DFT results

Task: estimate the LDA result for AlNbO4 (aluminium niobate) in P2/c, #13 ((100) plane strained biaxially by +1%).
Answer: volume 10 Å³/atom

Task: estimate the HISS result for the Y-Zr-Cu compound YZrCu2 in Fm-3m, #225 (remark: doubtful).
Answer: volume 19 Å³/atom